Calculated properties

- BiLa2O2 in I4/mmm: PBE+D3(BJ) density of states N(E) averaged over approximately EF ± 0.4 eV 0.160 states/eV per atom
- GeSiTiV in Pm, at a (010) biaxial strain of -0.8%, indices referred to the ordered structure's axes: r2SCAN density of states N(E) averaged over approximately EF ± 0.4 eV 0.616 states/eV per atom
- CdPb3Se3Sn2Te3 in Amm2: LDA density of states N(E) averaged over approximately EF ± 0.4 eV 0.116 states/eV per atom
- Se4SnW in P-6m2, Sb at the Se position (SbSe) (next to 3 W), Sb doping level: 25%: LDA+SOC (remark: doubtful: the average over energy may be far from the value at the Fermi level itself, and can even change the other way) density of states N(E) averaged over approximately EF ± 0.4 eV 0.391 states/eV per atom